| Crystal | Space group | Case | Functional | Remark | Result |
|---|---|---|---|---|---|
| Ga₅In₃N₈ | P3m1, no. 156 | - | GGA-PBE | without LO-TO splitting | maximum zone-center phonon frequency (no LO-TO splitting) 681 1/cm |
| Fe₂PtNi₉ | Cmmm, no. 65 | uniaxially strained by +1.6% along [100], zero transverse strain | GGA-PBEsol | - | D(E) averaged from about 0.4 eV below to about 0.4 eV above E_F 1.105 states/eV per atom; degree of spin polarisation around E_F -51.58 %; maximum site-projected spin moment 2.838 μB; E(ε) − E(0) 2.914 meV atom⁻¹; applied uniaxial stress (σ > 0 for tension) 5.636 GPa |